First-principles data

vdW-DF-cx run on Ta5Mn4Rh(101) [P4/mmm, No. 123], 11.8 Å thick film finished: DOS near EF (about ±0.2 eV) = 0.713 states/eV per atom, spin polarization ratio near the Fermi energy = -9.76 %, largest local spin magnetic moment μ_spin = 3.818 μ_B
PBEsol+D3(BJ) run on GaSb [R-3m], (10-11) surface, 11.1 Å film finished: DOS near EF (about ±0.2 eV) = 0.448 states/eV per atom
evGW0@r²SCAN run on In2AlAs3 [P21, No. 4] finished: calculated widest gap in the density of states around EF = 1.161 eV, calculated highest occupied to lowest unoccupied eigenvalue gap = 1.161 eV
DFT-LDA run on YSc2S3(11-20) [P-3m1, No. 164], 7.4 Å thick film finished: DOS near EF (about ±0.2 eV) = 0.590 states/eV per atom
GGA-PBEsol run on TaMnCo2 [Fm-3m], (110) surface, 4.2 Å film finished: DOS near EF (about ±0.2 eV) = 0.842 states/eV per atom, spin polarization ratio near the Fermi energy = -12.33 %, largest local spin magnetic moment μ_spin = 3.365 μ_B
r²SCAN-L run on Ta8RuAlC6 [P-6m2] finished: DOS near EF (about ±0.4 eV) = 0.365 states/eV per atom
PET-OMAD-S (machine-learned potential) run on Ti5Si3 [P63/mcm], V substituting for Ti (8-fold site), 1 in 30 finished: energy of substitution = 0.1 eV
GGA-PBEsol run on Ag2Cd3HgAl2S8 [Pm, No. 6] finished: calculated bandgap energy = 0.7 eV
MACE-MPA-0 (machine-learned potential) run on Na16Ba6N [Im-3m, No. 229], Ba_{i}⁰ center, 46-atom supercell, elemental reference states (remark: doubtful: a label or description may not fit the structure that was computed) finished: formation enthalpy = 0.9 eV
MACE-MPA-0 (machine-learned potential) run on Ta2Ru5Rh [Amm2, No. 38] finished: polycrystalline shear wave velocity = 2.878 km/s, Debye temperature (elastic) = 390.8 K
HSE run on TaNbMo2 [P4/mmm], (110) surface, 6.8 Å film (remark: doubtful: it includes the strain energy of another functional's geometry) finished: surface energy γ = 3.1 J/m^2
GGA-PBEsol run on Li2SiO3 [Cmc21], (110) surface, 4.7 Å film finished: calculated bandgap energy = 3.9 eV
HSE run on NbRh(010) [P21/m, No. 11], 6.8 Å thick film (remark: doubtful: it includes the strain energy of another functional's geometry) finished: surface energy γ = 2.6 J/m^2
HSE run on Hf2Co3Al(10-10) [P63/mmc, No. 194], 8.7 Å thick film (remark: doubtful: the cells may be in different spin or electronic states, so their differences needn't come from the stated change) finished: WF = 3.9 eV
r²SCAN run on SnSiO3 [R-3, No. 148], Vac_{Sn}⁰ center, periodic cell with 30 atoms finished: average outward relaxation of the first-neighbor shell around the defect = 0.092 Å, displacement d_max of the most displaced host atom = 0.111 Å
r²SCAN+D4 run on SrB2S4 [Cc], Bi substituting for S (site 2 of 4), 1 in 24 finished: calculated widest gap in the density of states around EF = 1.191 eV, calculated highest occupied to lowest unoccupied eigenvalue gap = 1.191 eV